First-principles data

compound; space group; method; remark; result; observed
rhombohedral Ba4HfO6; R-3c; DFT-r2SCAN; -; "maximum phonon frequency 587 cm^-1; average phonon frequency ⟨ω⟩ 228 cm^-1; T_D derived from the average phonon frequency 438 K; maximum phonon gap 70 cm^-1; zero-point energy correction 42.4 meV/atom; specific heat capacity at constant volume c_V (T = 298 K) 0.293 J/(g K)"; -
α-europium(II) metaborate; -; DFT-r2SCAN; -; "maximum phonon frequency 1575 cm^-1; average phonon frequency ⟨ω⟩ 563 cm^-1; T_D derived from the average phonon frequency 1081 K; maximum phonon gap 74 cm^-1; zero-point energy correction 104.8 meV/atom; specific heat capacity at constant volume c_V (T = 298 K) 0.447 J/(g K)"; -
bcc iron; -; DFT-r2SCAN; -; "maximum phonon frequency 295 cm^-1; average phonon frequency ⟨ω⟩ 213 cm^-1; T_D derived from the average phonon frequency 408 K; maximum phonon gap 0 cm^-1; zero-point energy correction 39.5 meV/atom; specific heat capacity at constant volume c_V (T = 298 K) 0.407 J/(g K)"; Debye temperature = 467 K (α, bulk)
cubic Cr4SiSe8; F-43m; DFT-r2SCAN; may be too low, without LO-TO splitting; maximum phonon frequency 367 cm^-1; -
NiScTeO6; P42nm; r2SCAN+U; may be too low, without LO-TO splitting; maximum phonon frequency 763 cm^-1; -
SrAu2S2; I41/amd; r2SCAN+rVV10; -; "maximum phonon frequency 372 cm^-1; zone-center wavenumber ν_LO of the highest longitudinal mode 372 cm^-1; average phonon frequency ⟨ω⟩ 153 cm^-1; T_D derived from the average phonon frequency 294 K; maximum phonon gap 74 cm^-1; zero-point energy correction 28.5 meV/atom"; -
tetragonal iron aluminate; I41/amd; r2SCAN+U; -; "maximum phonon frequency 803 cm^-1; zone-center wavenumber ν_LO of the highest longitudinal mode 801 cm^-1; average phonon frequency ⟨ω⟩ 440 cm^-1; T_D derived from the average phonon frequency 843 K; maximum phonon gap 0 cm^-1; zero-point energy correction 81.8 meV/atom"; FeAl2O4 (spinel, Fd-3m): Debye temperature = 694.3 K (298 K, from elastic constants, ultrasonic pulse)
Tl3BO3; P63/m; DFT-r2SCAN; -; "maximum phonon frequency 1233 cm^-1; zone-center wavenumber ν_LO of the highest longitudinal mode 1233 cm^-1; average phonon frequency ⟨ω⟩ 322 cm^-1; T_D derived from the average phonon frequency 618 K; maximum phonon gap 287 cm^-1; zero-point energy correction 59.9 meV/atom"; -
RbAsO2; Pbcm; DFT-r2SCAN; -; "maximum phonon frequency 856 cm^-1; zone-center wavenumber ν_LO of the highest longitudinal mode 856 cm^-1; average phonon frequency ⟨ω⟩ 275 cm^-1; T_D derived from the average phonon frequency 527 K; maximum phonon gap 127 cm^-1; zero-point energy correction 51.1 meV/atom"; -
orthorhombic YNiSi; Pnma; DFT-r2SCAN; -; "maximum phonon frequency 342 cm^-1; average phonon frequency ⟨ω⟩ 191 cm^-1; T_D derived from the average phonon frequency 366 K; maximum phonon gap 40 cm^-1; zero-point energy correction 35.5 meV/atom; specific heat capacity at constant volume c_V (T = 298 K) 0.393 J/(g K)"; -
orthorhombic VCr2Ga; Ama2; DFT-r2SCAN; -; "maximum phonon frequency 278 cm^-1; average phonon frequency ⟨ω⟩ 198 cm^-1; T_D derived from the average phonon frequency 379 K; maximum phonon gap 0 cm^-1; zero-point energy correction 36.7 meV/atom; specific heat capacity at constant volume c_V (T = 298 K) 0.410 J/(g K)"; -
bixbyite lanthanum oxide; -; DFT-r2SCAN; -; "maximum phonon frequency 538 cm^-1; zone-center wavenumber ν_LO of the highest longitudinal mode 538 cm^-1; average phonon frequency ⟨ω⟩ 254 cm^-1; T_D derived from the average phonon frequency 486 K; maximum phonon gap 87 cm^-1; zero-point energy correction 47.1 meV/atom"; La2O3 (P-3m1): Debye temperature = 433 K
Sm3SbO7; Cmcm; DFT-r2SCAN; -; "maximum phonon frequency 757 cm^-1; average phonon frequency ⟨ω⟩ 326 cm^-1; T_D derived from the average phonon frequency 626 K; maximum phonon gap 6 cm^-1; zero-point energy correction 60.7 meV/atom; specific heat capacity at constant volume c_V (T = 298 K) 0.317 J/(g K)"; -
monoclinic ScHf5N6; C2/m; DFT-r2SCAN; -; "maximum phonon frequency 539 cm^-1; average phonon frequency ⟨ω⟩ 329 cm^-1; T_D derived from the average phonon frequency 631 K; maximum phonon gap 197 cm^-1; zero-point energy correction 61.2 meV/atom; specific heat capacity at constant volume c_V (T = 298 K) 0.231 J/(g K)"; -
La(CN2)Br; P21/m; DFT-r2SCAN; -; "maximum phonon frequency 2152 cm^-1; zone-center wavenumber ν_LO of the highest longitudinal mode 2146 cm^-1; average phonon frequency ⟨ω⟩ 442 cm^-1; T_D derived from the average phonon frequency 849 K; maximum phonon gap 712 cm^-1; zero-point energy correction 82.3 meV/atom"; -
tetragonal MgGa2SnN4; I-42m; DFT-r2SCAN; -; "maximum phonon frequency 720 cm^-1; zone-center wavenumber ν_LO of the highest longitudinal mode 720 cm^-1; average phonon frequency ⟨ω⟩ 405 cm^-1; T_D derived from the average phonon frequency 777 K; maximum phonon gap 144 cm^-1; zero-point energy correction 75.3 meV/atom"; -
tetragonal Sr5Cu2O8; I4/mmm; DFT-r2SCAN; -; "maximum phonon frequency 617 cm^-1; zone-center wavenumber ν_LO of the highest longitudinal mode 605 cm^-1; average phonon frequency ⟨ω⟩ 286 cm^-1; T_D derived from the average phonon frequency 548 K; maximum phonon gap 0 cm^-1; zero-point energy correction 53.1 meV/atom"; -
orthorhombic BaSrTa2O7; Immm; DFT-r2SCAN; -; "maximum phonon frequency 901 cm^-1; zone-center wavenumber ν_LO of the highest longitudinal mode 865 cm^-1; average phonon frequency ⟨ω⟩ 321 cm^-1; T_D derived from the average phonon frequency 617 K; maximum phonon gap 0 cm^-1; zero-point energy correction 59.8 meV/atom"; -
monoclinic BaSbF6; C2/m; DFT-r2SCAN; -; maximum phonon frequency 535 cm^-1; -
monoclinic LaCoC2; Cc; DFT-r2SCAN; may be too low, without LO-TO splitting; maximum phonon frequency 1346 cm^-1; -
cubic K2SrNi(NO2)6; Fm-3; r2SCAN+U; -; "maximum phonon frequency 1410 cm^-1; average phonon frequency ⟨ω⟩ 465 cm^-1; T_D derived from the average phonon frequency 892 K; maximum phonon gap 488 cm^-1; zero-point energy correction 86.5 meV/atom; specific heat capacity at constant volume c_V (T = 298 K) 0.771 J/(g K)"; -
W3MoSe4S4; P3m1; r2SCAN+rVV10; -; "maximum phonon frequency 431 cm^-1; average phonon frequency ⟨ω⟩ 240 cm^-1; T_D derived from the average phonon frequency 460 K; maximum phonon gap 0 cm^-1; zero-point energy correction 44.6 meV/atom; specific heat capacity at constant volume c_V (T = 298 K) 0.242 J/(g K)"; -
tetragonal Tb2Pd2Pb; P4/mbm; DFT-r2SCAN; -; "maximum phonon frequency 164 cm^-1; average phonon frequency ⟨ω⟩ 90 cm^-1; T_D derived from the average phonon frequency 173 K; maximum phonon gap 24 cm^-1; zero-point energy correction 16.8 meV/atom; specific heat capacity at constant volume c_V (T = 298 K) 0.166 J/(g K)"; -
trigonal Sr3CrSb2O9; P-3m1; r2SCAN+U; "has imaginary modes; may be too low, without LO-TO splitting"; maximum phonon frequency 699 cm^-1; -